PBE predicts that theta-Al2O3 has a hole effective mass (harmonic mean over directions) of 4.132 m_e.
PBEsol gives WPO5 in Pnma, #62 an E_f of -2.22 eV/atom.
LDA gives TiVO4 (titanium vanadium oxide) in I-4m2, #119 (starting structure Pmn2_1) a max. atomic spin moment ms of 0.777 μ_B.
PBE predicts that CeNiAs (cerium nickel arsenide) in P6_3/mmc, #194 has a DOS near EF (about ±0.2 eV) of 1.877 states/eV per atom, a DOS spin polarization near EF of 60.97 % and a max. atomic spin moment ms of 0.537 μ_B.
PET-MAD-S 1.6 (machine-learned potential) gives TaZr3Si2Ge2 in Pm, #6 a minimum optical phonon frequency ω_min at the Γ point (imaginary modes negative) of 98.09 cm⁻¹.
SevenNet-l3i5 (machine-learned potential) gives Ta2N in P-3m1 (-1.2% uniaxial strain along [0001]) a V/N of 13.5 Å³ per atom.
PET-MAD-S 1.6 (machine-learned potential) gives Pd5InAs (palladium indium arsenide) in P4/mmm, #123 (-3% (001) biaxial strain) a V/N of 15.7 Å³ per atom.
PBEsol gives Cd7ZnS8 (cadmium zinc sulfide) in P3m1, #156 (+1.6% (11-20) biaxial strain) a V/N of 24.3 Å³ per atom.